## Sn8PtCo (C222)
GGA-PBEsol results
theoretical Eg: 0.00 eV

## Nb2TaAsP2 (Imm2), neutral vacancy on the Ta sublattice (V_Ta) (next to 6 P), 48-atom cell, μi = μi(pure element)
r²SCAN results
formation energy: 4.63 eV

## Zr4Cu3AuAlGa3 (R3m)
r2SCAN+SOC results
formation energy per atom: -0.49 eV atom⁻¹

## Pd2GdSi (Pnma)
SevenNet-0 (machine-learned potential) results
remark: without LO-TO splitting
highest-frequency Γ mode without LO–TO splitting: 300 cm-1

## Y4N2S2Se (C2/m)
GGA-PBEsol results
CBM effective mass: 1.02 m₀

## ReNaF6 (Fm-3m)
r²SCAN results
DOS within ~0.4 eV of EF: 0.516 states/eV per atom
spin polarization near EF: 100 %
maximum spin magnetic moment on a single atom: 1.149 Bohr magnetons

## Cu3Ge (100) surface (I4/mmm), 14.7 Å thick film
r²SCAN results
mean nearest-neighbour (NN) spacing: 2.535 Å
geometric slab thickness excluding atomic radii: 13.04 Å
closest atom–atom distance: 2.470 Å

## TiPo (11-20) surface (P63/mmc), 5.6 Å thick film
LDA results
DOS within ~0.4 eV of EF: 1.193 states/eV per atom

## Mo3Ti2Si4 (P21/c), substitutional In on the Si site (In_Si) (next to 4 Mo, 1 Si and 4 Ti), 1/16 substitution
PET-OMAD-S (machine-learned potential) results
substitution energy E_sub: 2.24 eV

## PbAt2 (R-3m), isolated sheet, 3-layer slab
HSE results
theoretical Eg: 2.33 eV

## In6AsSb5 (P4mm), substitutional Pb on the In site (Pb_In) (next to 2 In and 8 Sb), 1/12 substitution
HSE results
remark: doubtful: it includes the strain energy of another functional's geometry
substitution energy E_sub: 0.26 eV

## Ru4Y5Ca (110) surface (P4/mmm), 9.6 Å thick film
HSE results
theoretical Eg: 0.00 eV

## Zr3Mg (Pmmn), neutral Mg-on-Zr antisite (Mg_Zr) (site 2 of 2), 32-atom simulation cell
HSE results
DOS within ~0.4 eV of EF: 0.790 states/eV per atom

## Rh5ZrP (P4/mmm), neutral H interstitial (H_i), 28-atom cell, μi = μi(pure element)
GGA-PBEsol results
formation energy: -0.43 eV

## Ca3Zn2Si4 (C2/m), (001) surface, 16.2 Å film
HSE results
theoretical Eg: 0.00 eV

## CuNi3 (100) surface (Imm2), 4.9 Å thick film
r²SCAN results
net magnetic moment μ: 0.56 μ_B/atom

## Zr3Ti3GeSi2 (P-62m)
PET-OMAD-S (machine-learned potential) results
remark: without LO-TO splitting
highest-frequency Γ mode without LO–TO splitting: 334 cm-1

## SrAg2S2 (P-3m1), (0001) surface, 20.7 Å film
LAK results
remark: doubtful: it includes the strain energy of another functional's geometry
surface energy σ: 0.39 J/m²

## ordered Hf0.8Ti0.2C (I4/m)
OFR2 results
DOS within ~0.2 eV of EF: 0.130 states/eV per atom

## SnRuCa, film, in (100) orientation,, approximately 9 Å thick, indexed in the unit cell of the ordered structure
rev-vdW-DF2 results
DOS within ~0.2 eV of EF: 0.694 states/eV per atom

## AuPt2Hf (P4/mmm)
MACE-MPA-0 (machine-learned potential) results
elastic modulus C44: 82.96 GPa
Poisson's ratio (Hill): 0.344

## ordered Ga0.375Al0.625P (R3m), substitutional Pb on the Ga site (Pb_Ga) (site 1 of 3), 1/9 substitution
r2SCAN+rVV10 results
remark: doubtful
M_tot per cell: 0.250 Bohr magnetons
maximum spin magnetic moment on a single atom: 0.030 Bohr magnetons

## AuAgBa2Sb2 (P-6m2), neutral vacancy on the Au sublattice (V_Au), 24-atom cell, μi = μi(pure element)
OFR2 results
remark: doubtful: it includes the strain energy of another functional's geometry
formation energy: 1.00 eV

## La2NBi (100) surface (P4/nmm), 9.5 Å thick film
r²SCAN results
ionization potential (IP): 3.05 eV

## Hf2TaPt9 (P4/mmm), neutral Hf vacancy, 24-atom cell, from the pure elements
r2SCAN+SOC results
remark: doubtful: it includes the strain energy of another functional's geometry
formation energy: 3.20 eV

## AlLiCs2Cl6 (P-3m1), substitutional Sn on the Al site (Sn_Al), 25% Sn-doped
LDA results
theoretical largest gap near EF: 2.677 eV
theoretical HOMO-LUMO energy gap ΔEHL: 0.148 eV

## InBaLiCl6 (11-20) surface (P312), 6.6 Å thick film
r2SCAN+SOC results
ionization potential (IP): 7.67 eV

## AlCu4WTi2 (100) surface (P21/m), 11.6 Å thick film
GGA-PBEsol results
WF: 3.45 eV

## NiRh4 (001) surface (Immm), 19.7 Å thick film
MS0 results
WF: 4.69 eV

## Al3NiPt (11-20) surface (P3m1), 4.1 Å thick film
GGA-PBEsol results
DOS within ~0.2 eV of EF: 0.663 states/eV per atom

## Sc3MgO (Pm-3m)
r²SCAN results
DOS within ~0.4 eV of EF: 0.613 states/eV per atom

## ordered Cd0.25Zn0.75S0.25Te0.75 (Pmm2), neutral S-on-Te antisite (S_Te) (next to 1 Cd and 3 Zn), 32-atom simulation cell
r²SCAN results
mean outward displacement of first-shell atoms from the defect site: -0.225 Å
maximum atomic displacement in the host lattice: 0.251 Å